a Pca2_1 ZrO$_{2}$ (110) slab in vacuum (8 cation layers) (bulk P ∥ c, 2×1 cell, adsorbate-free) was studied in one-shot HSE06 on r²SCAN+rVV10 orbitals and geometries (remark: not checked against measurements; the k-mesh can miss a band edge), where its EA (bulk band edge, mean of both faces) equals 1.24 eV.
Within HSE06 on r²SCAN+rVV10 geometries, a free-standing (100) film of 6 cation layers cut from monoclinic (P21/c) HfO2 (bare) (remark: not checked against measurements; the k-mesh can miss a band edge) is found to have an EA (bulk band edge, mean of both faces) of 3.02 eV.
a free-standing (111) film of 8 cation layers cut from polar orthorhombic (Pca21) Hf0.5Zr0.5O2 (polar axis c, Hf and Zr in alternate planes, with 1 × (F⁻ added on the positive face and O replaced by F on the negative face) per 45 Å² cell) was studied in r²SCAN+rVV10 (remark: not checked against measurements; the k-mesh can miss a band edge), where its EA (bulk band edge, positive polar face) equals 3.22 eV and its E$_{vac}$ − E$_{CBM}$(bulk) at the negative polar face equals 2.51 eV.